Q: What does transition-state theory on HSE06-D3(BJ)//r²SCAN+rVV10 give for the etch step (*Si)SiH2F + HCl(g) → *SiH + SiH2ClF(g) (HCl breaking the last Si-Si back bond) on Si(111) with one H on each top Si atom (lateral cell area of 1.15 nm²) (remark: r2SCAN+rVV10 missed its lab check on barriers)?
A: The log10(rate/s⁻¹) per free site, from the gas at 1 Torr and 25 °C is -16.0, the log10(rate/s⁻¹) per free site, from the gas at 1 Torr and 250 °C is -8.2, the log10(rate/s⁻¹) per free site, from the gas at 1 Torr and 600 °C is -4.0, the log10(k/s⁻¹) from the adsorbed state at 25 °C is -10.3 and the log10(k/s⁻¹) from the adsorbed state at 250 °C is -1.1.

Q: What does transition-state theory on rev-vdW-DF2//r²SCAN+rVV10 give for the reaction O-Mo(NtBu)2(NMe2)* + H2O → O-Mo(NtBu)(NHtBu)(NMe2)(OH)* (addition across a double bond; following O-H* + Mo(NtBu)2(NMe2)2 → O-Mo(NtBu)2(NMe2)* + HNMe2; the grafted Mo is bonded to one O of the surface) on SiO₂(101) surface (α-cristobalite) bearing 4.9 OH/nm² as single silanols (1.63 nm² slab cell) (remark: not checked against measurements)?
A: The log10(rate/s⁻¹) per free site from the gas at 1 Torr, 100 °C is -7.6, the log10(rate/s⁻¹) per free site from the gas at 1 Torr, 200 °C is -5.5, the log10(rate/s⁻¹) per free site from the gas at 1 Torr, 300 °C is -4.2, the log10(rate/s⁻¹) per free site from the gas at 1 Torr, 400 °C is -3.2 and the log10(k/s⁻¹) from the adsorbed state at 100 °C is 0.0.